Crystal, Space group, System, Functional, Remark, Result
gas-phase ion-pair dissociation e⁻ + CrOCl → CrO⁺ + Cl⁻ + e⁻, -, -, ωB97M-V//ωB97X-D3(BJ), not checked against measurements, thermochemical reaction threshold ΔE(0 K) 8.78 eV
"aqueous conversion of [MoO3(C9H6NO)(H2O)]⁻ (octahedral, singlet, ligand bound by 1 phenolic O and 1 ring N) to [MoO3(C9H6NO)]⁻ (trigonal bipyramidal, singlet, ligand bound by 1 phenolic O and 1 ring N)", -, "balanced by liquid water; ligand, in any protonation state: 8-hydroxyquinolinate", ωB97M-V/SMD//B3LYP-D4 with 12 explicit outer waters and a learned potential's vibrations, not checked against measurements; unsure by about 10 kJ/mol, standard Gibbs free energy change at 25 °C 14.0 kJ mol⁻¹
the gas-phase reaction [InMe2(SMe)]2 → 2 InMe2(SMe), -, -, a collision-limit estimate on r²SCAN-D4//PBE0-D3(BJ), not checked against measurements, common logarithm of an upper bound on the high-pressure-limit rate constant in s⁻¹ at 200 °C 2.9; common logarithm of an upper bound on the high-pressure-limit rate constant in s⁻¹ at 300 °C 5.8; common logarithm of an upper bound on the high-pressure-limit rate constant in s⁻¹ at 400 °C 7.9
"a Si dangling bond (backed by one Ge, one O and one Si) near the interface of HfO2/SiO2 on Si0.75Ge0.25(001) strained to Si", -, "0.6 Å into the Si0.75Ge0.25 from interface 1, the upper (001) face of Si0.75Ge0.25 against SiO2, total charge 0, reaction: Si-H + H′2 → Si-H′ + HH′", HISS, "one path at one site in one model; an end point may not be fully relaxed; more than one step, with one saddle converged; the same calculation in HSE06 missed its lab check", forward energy barrier 2.01 eV; reverse barrier 2.27 eV
OH-terminated amorphous HfO2 (6.7 OH nm⁻²), -, "reaction [C6H6N]* + Hf(OtBu)4 → OtBu* + [C6H6N]Hf(OtBu)3 (Hf(OtBu)4 = tetrakis(tert-butoxo)hafnium) at a full inhibitor layer of aniline (bound by aniline + OH* → C6H6N* + H2O; 4.2 per nm²), less one molecule per cell,, supercell area 1.19 nm², p_gas = 10 Pa", transition-state theory on ωB97M-V//r²SCAN+rVV10, not checked against measurements; an unconfirmed saddle; crowded by its periodic images; one patch of a glass that a learned potential made; with estimated vibrations, decadic logarithm of the rate coefficient in s⁻¹ for reaction out of the adsorbed state at 250 °C -3.7
CO2* decomposition into CO* and O* on molybdenum (110) precovered with 10.7 CO nm⁻², -, 1.12 nm² surface supercell, RPBE//rev-vdW-DF2, the saddle is mainly another motion than the bond's breaking, "intrinsic activation energy of the surface step, from the adsorbed reactant 1.82 eV; E_a,rev (from separately adsorbed products) 1.48 eV"
amorphous Ga-Zn oxide (Ga:Zn = 1:5), -, "Zn atom (bonded to 4 O; 3.89 Å from the defect) (the lower in coupling of 2 such) at interstitial H (charge +1; as a hydroxyl; nearest metals Zn at 2.6 Å, Zn at 2.7 Å, Zn at 2.8 Å, Zn at 3.0 Å and Zn at 3.0 Å)", HSE06 on r²SCAN geometries, such values missed their lab check; a learned potential made the glass; includes a lasting rearrangement of the glass, electric quadrupole interaction constant C_Q(⁶⁷Zn) 13.6 MHz
3L MoSe2 (AbA-BcB-CaC), -, "notation starts at the bottom, capitals mark anions, subject to a perpendicular field D/ε0, positive when directed upward, structure kept fixed, step is the potential change from the lower vacuum to the upper, net of the bare applied-field drop", r²SCAN+rVV10, not checked against measurements, ΔV at D/ε_0 = -2 V/nm -3446.0 mV; ΔV at D/ε_0 = -1 V/nm -1771.9 mV; ΔV at D/ε_0 = -0.4 V/nm -767.8 mV; ΔV at D/ε_0 = 0 V/nm -98.4 mV; ΔV at D/ε_0 = 0.4 V/nm 571.1 mV; ΔV at D/ε_0 = 1 V/nm 1575.1 mV
wurtzite GaN, P63mc, "Ge-on-Ga substitution neighboring a Ga monovacancy, charge 0, spin 1, about C1 symmetry, nucleus: N with 3 Ga at 1.92 to 1.93 Å, with the most spin", DD-PBE0 on HSE06 geometries, -, ¹⁴N isotropic hyperfine coupling constant 16.7 MHz; ¹⁴N anisotropic hyperfine constant b (A∥ = a + 2b) 18.7 MHz; ¹⁴N quadrupole coupling constant e²qQ/h 3.96 MHz; site spin magnetisation (Voronoi-cell integration) 0.817 electrons
Cl-covered Si(001)-2×1, -, "reaction Si2H6(g) + Cl* → SiH3* + SiH3Cl(g) (exchange with a surface group; the two bonds swap partners) at a surface Ge atom next to Ge, 2.36 nm² cell", r²SCAN+rVV10, not checked against measurements; includes a rearrangement after desorption, "overall reaction barrier, maximum energy rise from any state to a subsequent state, including product desorption 2.08 eV"
"one K atom on a free-standing graphene membrane with an O-substituted one-ring nanopore (6 C atoms missing, 6 rim atoms replaced by O)", -, -, rev-vdW-DF2 on r²SCAN+rVV10 geometries, the same calculation in r2SCAN+rVV10 missed its lab check, "maximum binding energy over all sites, relative to the free atom (positive = bound) 2.26 eV; energy at the most stable site relative to an adatom on the pristine sheet -1.01 eV"
dimerized Si(100)-(2×1) surface saturated with one H atom per dimer atom, -, "reaction Si-H* + SiH3(NSi2H6) → Si-NSi2H6* + SiH4, 1.18 nm² surface unit cell", optB88-vdW//r²SCAN+rVV10, not checked against measurements, reaction energy from the separated reactants to the adsorbed products -0.46 eV; net reaction energy with reactants and products at infinite separation -0.25 eV; desorption energy E_des of the gas-phase product 0.22 eV
polar orthorhombic (Pca21) Hf0.5Zr0.5O2, -, "(101)-oriented film, ε = 0% (biaxial), one Hf16Zr16O64 special quasirandom structure, monodomain, x1 along the long cell axis, x3 along P referenced to fluorite", DFT-PBEsol, not checked against measurements, elastic stiffness constant C44 87 GPa; elastic stiffness constant C55 89 GPa; elastic stiffness constant C66 128 GPa
TiCl4 adsorbate on a bare m-ZrO2(001) slab, -, "coverage 0.93 × 10¹⁴ cm⁻², molecular state", r²SCAN+rVV10, "the surface is metastable, as it has a lower form; at best metastable, as a reacted form is lower in r2SCAN+rVV10", "E_def,surf 2.04 eV; adsorbate preparation energy 2.30 eV; interaction energy of the strained adsorbate and surface in the distortion/interaction analysis -7.39 eV; adsorption energy contribution from nonlocal vdW correlation -0.63 eV; change in zero-point energy upon adsorption 0.04 eV; harmonic wavenumber of the highest-frequency adsorbate mode 825 cm⁻¹"
gas-phase dissociative electron attachment e⁻ + MeCN → CH2CN⁻ + H, -, parent molecule: acetonitrile, CCSD(T)//ωB97X-D3(BJ), not checked against measurements, thermochemical reaction threshold ΔE(0 K) 2.58 eV
Ge–H bond scission in GeH3-H by F⁻(aq), -, "direct reaction in 1 M etchant without forming an adduct, 3 extra explicit solvent waters", ωB97M-V/SMD//B3LYP-D4, this method missed its lab check; ωB97M-V's barriers for Ge and SiGe are far above those from measured etch rates, "ΔG‡ at 25 °C (maximum rise in G from the reactants or any prior minimum) 170.6 kJ mol⁻¹; log10(k_Eyring/s⁻¹) per bond at 25 °C with 1 mol/L etchant -17.1; common logarithm of the per-bond second-order rate constant k_2 in L mol⁻¹ s⁻¹ (Eyring theory, 25 °C, infinite dilution) -17.1"
dissociative ionization of gaseous Ir(CO)(NH3) to Ir(CO)⁺ + NH3 + 2e⁻ by electron impact, -, -, CCSD(T)//ωB97X-D3(BJ), not checked against measurements, thermochemical reaction threshold ΔE(0 K) 10.46 eV
"single Mg adatom on bare α-quartz SiO2(0001), closed by siloxane bridges", -, -, r²SCAN+rVV10, -, "shortest distance to an O atom at the most stable adsorption site 3.86 Å; height above the topmost atom of the clean surface at the most stable adsorption site 3.36 Å; q_Bader at the most stable adsorption site 0.05 e; abs(m_s) of the adatom from Hirshfeld partitioning, lowest-energy adsorption site 0.00 μ_B"
amorphous WO3 with 4.1 OH per nm² (a model of tungsten's native oxide), -, "trimethoxy(propyl)silane adsorbed, 1.46 nm² cell, gas at 10 Pa", transition-state theory on r²SCAN+rVV10, not checked against measurements; one patch of a glass that a learned potential made, "base-10 logarithm of the equilibrium fractional coverage of the intact adsorbate at 250 °C, without reactions -4.5"
aqueous Si–N cleavage of the Si(NH2)2(OH)-NHSiH3 cluster model of SiN_x with water as the reactant and H3PO4 as the promoter, -, "3 extra explicit H2O, [etchant] = 1 M, associative pathway", ωB97M-V/SMD//B3LYP-D4, "this method missed its lab check; the change with temperature is unreliable; probably overstates the barrier, as another protonated group would leave first; ωB97M-V's Si-N barriers are far below those from measured etch rates", ΔG‡ at 80 °C (maximum rise in G from the reactants or any prior minimum) 49.2 kJ mol⁻¹; log10(k_Eyring/s⁻¹) per bond at 80 °C with 1 mol/L etchant 5.6; ΔG‡ at 160 °C (maximum rise in G from the reactants or any prior minimum) 51.8 kJ mol⁻¹; log10(k_Eyring/s⁻¹) per bond at 160 °C with 1 mol/L etchant 6.7
bare Ru(0001), -, "reaction HfCp2Cl2 → C10H9Cl2Hf* + H* (by C-H scission; HfCp2Cl2 = dichlorobis(cyclopentadienyl)hafnium) at a full inhibitor layer of bis(dimethylamino)dimethylsilane (bound by SiMe2(NMe2)2 → SiC6H17N2* + ½ H2; 1.9 per nm²), 1.57 nm² cell, gas at 10 Pa", transition-state theory on optB88-vdW//r²SCAN+rVV10, "not checked against measurements; an unconfirmed saddle; assumes that the H is carried off; the inhibitors move aside, over an unknown barrier; with estimated vibrations", "common logarithm of the net per-site reaction rate in s⁻¹ at 150 °C, competition from other reactions ignored -11.4; common logarithm of the net per-site reaction rate in s⁻¹ at 250 °C, competition from other reactions ignored -9.5; common logarithm of the net per-site reaction rate in s⁻¹ at 350 °C, competition from other reactions ignored -8.2"
zinc-blende GaAs, -, "As-on-Ga antisite defect, charge +1, spin 1/2, about Td symmetry, nucleus: As with 4 As at 2.53 to 2.54 Å, part of the defect, 2.53 Å from the atom with the most spin", DD-PBE0 on HSE06 geometries, the isotropic part lacks core polarization, isotropic part of the ⁷⁵As hyperfine interaction 2627 MHz; axial component T of the As-75 hyperfine tensor (A∥ = a_iso + 2T) 0.00 MHz
the gas-phase dissociative electron attachment e⁻ + MeNHNH2 → NHMe + NH2⁻, -, parent molecule: methylhydrazine, r²SCAN-D4//ωB97X-D3(BJ), not checked against measurements, thermochemical reaction threshold ΔE(0 K) 1.83 eV
hcp Sc, P63/mmc, -, r²SCAN+rVV10//rev-vdW-DF2, only collinear orders in a small cell were searched, M_tot per f.u. 0.66 μ_B; largest local moment 0.66 μ_B